r2SCAN+U run on Cu3NiO9P2 [P2_1/c, monoclinic] finished: average QTAIM atomic volume of Cu = 10.1 Å³, average QTAIM atomic volume of Ni = 9.1 Å³, average QTAIM atomic volume of P = 2.7 Å³, average QTAIM atomic volume of O = 12.7 Å³
r2SCAN+rVV10 run on NbTeI3 [P2/c] finished: DOS effective mass m_d* of the conduction band = 2.1 m0, conduction band effective density of states N_c at room temperature = 7.7e+19 cm^-3, energy difference between the first and second conduction bands = 0.03 eV, effective mass of a hole (m*_h) = 1.4 m0, density of states effective mass of holes = 1.6 m0, effective density of states for holes at room temperature = 5e+19 cm^-3
r2SCAN+rVV10 run on Fr3Sb5O9 [P31m, trigonal] finished: main component V_zz of the EFG tensor at Fr = 5.52 ×10²¹ V/m², EFG asymmetry parameter η at the Fr site = 0.38
r2SCAN+rVV10 run on RhBaGe [P4/nmm, tetragonal] (remark: metallic, and in good metals electrons carry most of the heat) finished: K/G = 1.59, longitudinal sound velocity v_L = 3.12 km s⁻¹, transverse wave speed c_T = 1.83 km s⁻¹, Debye sound velocity v_D = 2.03 km s⁻¹, T_Debye = 198 K, minimum lattice thermal conductivity κ_min = 0.41 W/(m·K)